| Compound | Symmetry | Method | me* in the ab plane [m_e] |
|---|---|---|---|
| SnFeSbO6 | #163 | r2SCAN+U | 5.6 |